Computed values

When ordered Ga0.25Al0.75Sb [R3m, #160] is calculated with DFT (PBE), the calculated smallest direct gap is 0.469 eV.
When the (110) facet of NaAgO [F-43m, #216] (film thickness 8.1 Å) is calculated with HSEsol, the electron affinity χ is 3.17 eV.
We ran DFT-LDA on a neutral Cu vacancy defect in CoCu2Al3 [P4/mmm, #123] (cell size N_atoms = 24) and found that its density of states within about 0.4 eV of the Fermi energy is 0.323 states/eV per atom, its spin polarisation of the electronic states near the Fermi level is -2.47 %, its cell spin magnetic moment is 2.149 μB and its largest atomic spin magnetic moment is 0.585 μB.
We ran DFT-LDA on the (010) facet of TlAlPAs [Pm, #6] (film thickness 18.7 Å) and found that its ionization potential is 5.15 eV.
When the (001) facet of γ-lithium aluminum oxide (film thickness 9.4 Å) is calculated with DFT (PBE), the electron affinity χ is 2.44 eV.
When a neutral As vacancy defect in GeAs (germanium arsenide) [I4mm, #107] (cell size N_atoms = 32) is calculated with DFT (PBE), the mean outward relaxation of the nearest neighbours around the defect is -0.094 Å and the maximum change in position of a host atom is 0.608 Å.
We ran HSE06 hybrid DFT on GaAl2P3 [P3m1, #156] and found that its calculated VBM–CBM gap is 2.26 eV.
When 1T-PtSe2 [P-3m1] is calculated with DFT-LDA (remark: doubtful: the average over energy may be far from the value at the Fermi level itself, and can even change the other way), the density of states within about 0.4 eV of the Fermi energy is 0.272 states/eV per atom.